Simulation summary

r2SCAN with HSE06's shift run on amorphous Zr0.64Hf0.16Al0.12Si0.08O1.64N0.2 (remark: a learned potential made the glass) finished: calculated Tauc-plot optical bandgap = 4.06 eV, real part of the refractive index at 633 nm = 2.182
r2SCAN meta-GGA run on amorphous Hf46Ba32Zr22 oxide (remark: a learned potential made the glass) finished: static k value = 16.8